We ran GGA-PBEsol on tetragonal LaIrIn5 (P4/mmm, no. 123) (r2SCAN lattice parameters and atomic positions) and found that its ρ₀λ product along a (constant mean free path approximation) is 15.6 ×10⁻¹⁶ Ω m², its product of bulk resistivity and electron mean free path for current along c, with constant mean free path is 23.5 ×10⁻¹⁶ Ω m² and its ρ×λ figure of merit (constant mean free path, from the isotropic average of the conductivity tensor) is 17.6 ×10⁻¹⁶ Ω m².
When interstitial O in amorphous In-Ga oxide (In:Ga = 1:2) (at a site where it rests at charge 0 as a peroxide ion, with O bonded to Ga at 1.91 Å, Ga at 1.94 Å, and O bonded to Ga at 1.99 Å, Ga at 2.03 Å, Fermi level at the conduction band minimum, against ½O2) is calculated with HSE06 hybrid DFT (remark: a learned potential made the glass; not checked against measurements, and a related check on crystals missed; a single hole may be bound too weakly; one site in one model), the formation energy in charge state -1 is 0.52 eV.
When an O atom (bonded to 2 In and 1 Ga; 3.17 Å from the defect) at an O vacancy holding one H (charge -1; as H on metal; the missing O was bonded to 2 In and 1 Ga; nearest metals In at 1.9 Å, In at 2.5 Å, Ga at 3.1 Å, Ga at 3.7 Å and Ga at 3.8 Å) in non-crystalline InGaZnO4 is calculated with r2SCAN meta-GGA (remark: not checked against measurements; a learned potential made the glass; it may ionize in a larger cell; metals trap two of the electrons, and in HSE06 such forms are almost never as stable as charge +1; without the cell's charged background, about 0.2 eV higher per unit of positive charge; with the core hole its sign may differ), the initial-state oxygen 1s core-electron binding energy minus its mean value in the film without defects is -0.36 eV and the initial-state ΔBE(O 1s) vs. the same atom without the defect is -0.06 eV.
We ran GGA-PBEsol on the band of the O-H stretch of OH bonded to Si (2 modes per cell) at the reacting site before the step O-H* + SiH2I2 → O-SiH2I* + HI on α-cristobalite SiO2(101) with a single-silanol density of 4.9 nm⁻² (supercell cross-section 1.6 nm²) (remark: such values missed their lab check in r2SCAN+rVV10) and found that its intensity-weighted ⟨ν̃_harm⟩ is 3588 cm⁻¹.
When the reaction NH3* + F* → NH2* + HF* on Ru(0001) precovered with 5.9 N per nm² (cell cross-section 1.02 nm^2) is calculated with optB88-vdW//rev-vdW-DF2 (remark: the same calculation in rev-vdW-DF2 missed its lab check on clean surfaces' barriers), the ΔE‡ from the separately adsorbed reactants is 1.31 eV, the activation energy of the reverse reaction from the separately adsorbed products is 0.52 eV and the ΔETS relative to the clean surface (gas-phase reference for both) is 0.34 eV.
When the reaction PH2(CF3)(g) + e⁻ → PH(CF3)⁺(g, rearranged) + H⁻(g) + e⁻ is calculated with CCSD(T)//ωB97X-D3(BJ) (remark: not checked against measurements), the thermochemical threshold at 0 K is 11.17 eV.
When a parallel bilayer of SnS2 on ZrS2 midway between AbC AbC and AbC BcA stacking (stacking written from the bottom layer up, anion sites capitalized, lattice mismatch fully accommodated by strain) is calculated with optB86b-vdW (remark: not checked against measurements), the electrostatic potential difference (vacuum above minus vacuum below) is -7.8 mV.
When the reaction SiHBr2* → SiBr2* + H* on Si-terminated C49-TiSi2(021) (axes a < c < b) is calculated with harmonic transition-state theory on rev-vdW-DF2 (remark: this method missed its lab check on barriers), the lg(k_fwd/s⁻¹) at 200 °C is 9.3, the lg(k_fwd/s⁻¹) at 300 °C is 10.0, the lg(k_fwd/s⁻¹) at 400 °C is 10.5 and the common logarithm of the rate constant of the back reaction in s⁻¹ per site, at 300 °C and unit coverages is 7.4.